With r2SCAN+D3(BJ), we obtain for a sheet of GaSe2 (P-1) (4 layers) a cleavage energy of 0.32 J m-2.

Calculations on a sheet of ScBr3 (R-3) (2 layers) with HSE06+D3 yield a cleavage energy of 0.14 J m-2.

With HSE06+D3, we obtain for a sheet of TiHf2S4Se2 (C2/m) (1 layer) a cleavage energy of 0.25 J m-2.

Calculations on a sheet of ScSbSe3 (R3m) (1 layer) with PET-OMAD-S+D3(BJ) (machine-learned potential) yield a cleavage energy of 0.72 J m-2.

With rVV10, we obtain for a sheet of TiHf3S8 (R-3m) (2 layers) a cleavage energy of 0.39 J m-2.

With MACE-MPA-0+D3(BJ) (machine-learned potential), we obtain for a sheet of LaI3 (Cmcm) (2 layers) a cleavage energy of 0.26 J m-2.

Calculations on a sheet of CaPS3 (R-3) (3 layers) with rVV10 yield a cleavage energy of 0.30 J m-2.

With r2SCAN+D3(BJ), we obtain for a sheet of ZrS2I2 (P-1) (3 layers) a cleavage energy of 0.22 J m-2.

With r2SCAN+D3(BJ), we obtain for a sheet of TeSe2 (R-3m) (1 layer) a cleavage energy of 0.32 J m-2.

With HSE06+D3, we obtain for a sheet of Hf4S5SeTe2 (Pm) (1 layer) a cleavage energy of 0.22 J m-2.

With PET-MAD-S 1.6+D3(BJ) (machine-learned potential), we obtain for a sheet of Ga3In3S2Te4 (Cm) (2 layers) a cleavage energy of 0.26 J m-2.

With PET-OMAD-S+D3(BJ) (machine-learned potential), we obtain for a sheet of W2S3Se (P2_1/m) (1 layer) a cleavage energy of 0.89 J m-2.

With r2SCAN+D3(BJ), we obtain for a sheet of PbLa2I2 (P-3m1) (3 layers) a cleavage energy of 0.20 J m-2.

With r2SCAN+D3(BJ), we obtain for a sheet of InSb3STe5 (Cm) (2 layers) a cleavage energy of 0.33 J m-2.

With r2SCAN+rVV10, we obtain for a sheet of NiMn2O8 (P-3) (1 layer) a cleavage energy of 0.31 J m-2.

With rev-vdW-DF2, we obtain for a sheet of H2CoO2 (P-3m1) (2 layers) a cleavage energy of 0.55 J m-2.

Calculations on a sheet of MoTaS2Te2 (Pm) (3 layers) with r2SCAN+rVV10 yield a cleavage energy of 0.49 J m-2.

Calculations on a sheet of TiS5 (Cmcm) (2 layers) with rVV10 yield a cleavage energy of 0.35 J m-2.

With rVV10, we obtain for a sheet of ReWS4 (Pmmn) (3 layers) a cleavage energy of 0.53 J m-2.

Calculations on a sheet of HfSeTe (C2/m) (2 layers) with rVV10 yield a cleavage energy of 0.41 J m-2.

With HSE06+D3, we obtain for a sheet of TaScS4 (P2/m) (1 layer) a cleavage energy of 0.26 J m-2.

With rVV10, we obtain for a sheet of Bi2In2Sb2Te9 (Cm) (1 layer) a cleavage energy of 0.44 J m-2.

Calculations on a sheet of Bi3Sb3S4Te5 (P1) (2 layers) with rVV10 yield a cleavage energy of 0.45 J m-2.

Calculations on a sheet of Sn3S5Se (P31m) (1 layer) with rVV10 yield a cleavage energy of 0.35 J m-2.